GdIr3B2 [P6/mmm], (10-10) surface by r²SCAN → surface energy per unit area 2.4 J m⁻²
Ba3P2 [I-42d], (100) surface by r²SCAN (remark: may be polar) → surface energy per unit area 0.5 J m⁻²
SrCu4Sn2 [I4/mcm] by r²SCAN → D_calc 7.43 g/cm3, formation energy ΔEcp relative to the most competing phases 34 meV/atom, atomization energy per atom 3.63 eV atom⁻¹, N(EF) 0.29 per eV per atom
orthorhombic TiV3C(105) surface [Pnma] by r²SCAN → work function Φ 3.8 eV
cubic Nb3AlC [Pm-3m] by r²SCAN → D_calc 6.69 g/cm3, formation energy ΔEcp relative to the most competing phases 298 meV/atom, atomization energy per atom 6.33 eV atom⁻¹, N(EF) 1.15 per eV per atom
orthorhombic ZnGaAlO4 [Cmcm] by r²SCAN → E_form -2.3 eV atom⁻¹
monoclinic Y2Si4CN6 [P21/c], B replacing Si by the study of a defect (r²SCAN, against HSE06's band edges, with one trapped carrier's self-interaction removed) → defect formation energy at mid-gap under the most favorable growth conditions 2.26 eV
half-Heusler hafnium nickel tin(110) surface [F-43m], NSP calculation by r²SCAN+rVV10 → surface energy per unit area 2.4 J m⁻²